First-principles data

r2SCAN meta-GGA gives TiFeIrAl [F-43m] a bulk modulus of 231 GPa.

DFT (PBEsol) predicts that CsLaOs4Si4 [P4/mmm] has a bulk modulus of 64 GPa.

r2SCAN meta-GGA predicts that Cu2WTe4 [I-43m] has a bulk modulus of 16 GPa.

r2SCAN meta-GGA predicts that Pd37Se30 [Pm-3m] has a bulk modulus of 113 GPa.

r2SCAN meta-GGA gives BeSiAs2 [Pmc21] a bulk modulus of 84 GPa.

r2SCAN meta-GGA gives Al7IrW12O48 [P1] a bulk modulus of 50 GPa.

r2SCAN+rVV10 predicts that CsAuTlIn3 [P4/mmm] has a bulk modulus of 26 GPa.

r2SCAN meta-GGA predicts that rock-salt thorium monocarbide [Fm-3m] has a bulk modulus of 139 GPa. Measurements on it find a bulk modulus of 125 GPa.